Calculated properties

Calculations on polar orthorhombic (Pca21) ZrO2 with Ca on 3.12% of the cation sites and Nb on 6.25% of the cation sites (stress-free, one quasi-random Zr29Nb2CaO64 cell, uniform polarization reversal with oxygen crossing the cation planes, through Pbcm) with r2SCAN+rVV10 yield a mean travel of the anions relative to the cations of 0.695 Å and an effective charge of an anion over its travel of -2.02 e. With r2SCAN+rVV10, we obtain for polar orthorhombic (Pca21) HfO2 with Sr on 6.25% of the cation sites and compensating vacancies on 3.12% of the O sites (ε = -2% (biaxial), (111) film, Hf30Sr2O62 SQS supercell, uniform P reversal, oxygen moving across the cation planes via a Pbcm structure) a mean travel of the anions relative to the cations of 0.653 Å and an effective charge of an anion over its travel of -2.03 e. Calculations on polar orthorhombic HfO2 (space group 29) with a cation-site Sn fraction of 6.25% (ε = 0% (biaxial), (111) film, Hf30Sn2O64 SQS supercell, uniform P reversal, oxygen moving across the cation planes via a Pbcm structure) with r2SCAN+rVV10 yield a mean travel of the anions relative to the cations of 0.701 Å and an effective charge of an anion over its travel of -2.05 e. Calculations on polar orthorhombic (Pca21) HfO2 with Sc on 9.38% of the cation sites and V on 9.38% of the cation sites (stress-free, one quasi-random Hf26Sc3V3O64 cell, uniform polarization reversal through the tetragonal structure) with r2SCAN+rVV10 (remark: the tetragonal structure is distorted) yield a mean travel of the anions relative to the cations of 0.476 Å and an effective charge of an anion over its travel of -1.96 e.